## Ho₄O₄(BO₃)Cl [P2₁/c]
r2SCAN results
single-crystal elastic constant C11: 207 GPa
single-crystal elastic constant C12: 91.4 GPa
single-crystal elastic constant C13: 72.3 GPa
single-crystal elastic constant C22: 222 GPa
single-crystal elastic constant C23: 106 GPa
single-crystal elastic constant C33: 208 GPa

## IrPt3Ge4 [Pm]
r2SCAN results
single-crystal elastic constant C46: -2.4 GPa

## LiBC₂O₄F₂ [Cmcm]
r2SCAN results
single-crystal elastic constant C44: 16.8 GPa
single-crystal elastic constant C55: 10.1 GPa
single-crystal elastic constant C66: 2.6 GPa

## Mg2NiO3 [Immm]
r2SCAN+U results
single-crystal elastic constant C44: 130 GPa
single-crystal elastic constant C55: 115 GPa
single-crystal elastic constant C66: 133 GPa

## MnNi4Ge [C2/m]
r2SCAN results
single-crystal elastic constant C46: -5.7 GPa

## CaIrZn [Imma]
r2SCAN results
single-crystal elastic constant C44: 50.2 GPa
single-crystal elastic constant C55: 62.9 GPa
single-crystal elastic constant C66: 34.3 GPa

## ZnCoF4 [C2/c]
r2SCAN+U results
single-crystal elastic constant C11: 150 GPa
single-crystal elastic constant C12: -3.5 GPa
single-crystal elastic constant C13: 58.8 GPa
single-crystal elastic constant C22: 88.3 GPa
single-crystal elastic constant C23: 19.1 GPa
single-crystal elastic constant C33: 162 GPa

## ZrRuIrIn [F4̄3m]
r2SCAN results
single-crystal elastic constant C11: 324 GPa
single-crystal elastic constant C12: 147 GPa
single-crystal elastic constant C44: 115 GPa

## Ni₄PdPt [C2/m]
r2SCAN results
single-crystal elastic constant C46: -22.2 GPa

## C6H4Br2S [P21/c]
r2SCAN+rVV10 results
single-crystal elastic constant C11: 28.1 GPa
single-crystal elastic constant C12: 5.9 GPa
single-crystal elastic constant C13: 5.6 GPa
single-crystal elastic constant C22: 17.7 GPa
single-crystal elastic constant C23: 7.5 GPa
single-crystal elastic constant C33: 18.0 GPa

## Ba2HfF8 [Pnma]
r2SCAN results
single-crystal elastic constant C11: 68.0 GPa
single-crystal elastic constant C12: 29.5 GPa
single-crystal elastic constant C13: 36.6 GPa
single-crystal elastic constant C22: 97.4 GPa
single-crystal elastic constant C23: 55.2 GPa
single-crystal elastic constant C33: 134 GPa

## Sc₄CNS₂ [P2/m]
r2SCAN results
single-crystal elastic constant C46: 10.1 GPa

## Hf4FeRh3 [P4/mmm]
r2SCAN results
single-crystal elastic constant C11: 219 GPa
single-crystal elastic constant C12: 163 GPa
single-crystal elastic constant C13: 128 GPa
single-crystal elastic constant C33: 278 GPa
single-crystal elastic constant C44: 56.9 GPa
single-crystal elastic constant C66: 60.1 GPa

## Ca₄PdGe₃ [Pmm2]
r2SCAN results
single-crystal elastic constant C44: 26.9 GPa
single-crystal elastic constant C55: 30.0 GPa
single-crystal elastic constant C66: 33.2 GPa

## CaMg₆Zn₂ [P4/mmm]
r2SCAN results
single-crystal elastic constant C11: 46.5 GPa
single-crystal elastic constant C12: 39.6 GPa
single-crystal elastic constant C13: 35.8 GPa
single-crystal elastic constant C33: 57.8 GPa
single-crystal elastic constant C44: 30.7 GPa
single-crystal elastic constant C66: 37.0 GPa

## C₂H₁₆N₄O₁₈P₂U₂ [P1̄]
r2SCAN+rVV10 results
single-crystal elastic constant C24: 4.7 GPa
single-crystal elastic constant C25: 2.3 GPa
single-crystal elastic constant C26: 2.7 GPa
single-crystal elastic constant C34: 1.7 GPa
single-crystal elastic constant C35: -0.5 GPa
single-crystal elastic constant C36: -0.2 GPa

## CaLa₃S₄ [Cmmm]
r2SCAN results
single-crystal elastic constant C11: 134 GPa
single-crystal elastic constant C12: 24.5 GPa
single-crystal elastic constant C13: 76.7 GPa
single-crystal elastic constant C22: 184 GPa
single-crystal elastic constant C23: 23.8 GPa
single-crystal elastic constant C33: 132 GPa

## HoOsB₄ [Pbam]
r2SCAN results
single-crystal elastic constant C44: 174 GPa
single-crystal elastic constant C55: 188 GPa
single-crystal elastic constant C66: 233 GPa

## La₂RhBi₄ [P4̄m2]
r2SCAN+rVV10 results
single-crystal elastic constant C11: 90.6 GPa
single-crystal elastic constant C12: 75.0 GPa
single-crystal elastic constant C13: 37.4 GPa
single-crystal elastic constant C33: 79.4 GPa
single-crystal elastic constant C44: 18.7 GPa
single-crystal elastic constant C66: 42.9 GPa

## ScGa [Cmmm]
r2SCAN results
single-crystal elastic constant C44: 56.9 GPa
single-crystal elastic constant C55: 65.5 GPa
single-crystal elastic constant C66: 69.8 GPa

## Ta₂Nb₅W [I4/mmm]
r2SCAN results
single-crystal elastic constant C11: 251 GPa
single-crystal elastic constant C12: 187 GPa
single-crystal elastic constant C13: 154 GPa
single-crystal elastic constant C33: 282 GPa
single-crystal elastic constant C44: 29.1 GPa
single-crystal elastic constant C66: 64.5 GPa

## Ca₆PtAg [Amm2]
r2SCAN results
single-crystal elastic constant C11: 44.9 GPa
single-crystal elastic constant C12: 21.5 GPa
single-crystal elastic constant C13: 14.8 GPa
single-crystal elastic constant C22: 45.7 GPa
single-crystal elastic constant C23: 23.7 GPa
single-crystal elastic constant C33: 33.9 GPa

## Ba₃AlSn₃ [C2/m]
r2SCAN results
single-crystal elastic constant C11: 49.6 GPa
single-crystal elastic constant C12: 18.3 GPa
single-crystal elastic constant C13: 14.8 GPa
single-crystal elastic constant C22: 51.8 GPa
single-crystal elastic constant C23: 18.9 GPa
single-crystal elastic constant C33: 74.0 GPa

## Ca₆Si₂ON [Fm3̄m]
r2SCAN results
single-crystal elastic constant C11: 113 GPa
single-crystal elastic constant C12: 40.0 GPa
single-crystal elastic constant C44: 51.3 GPa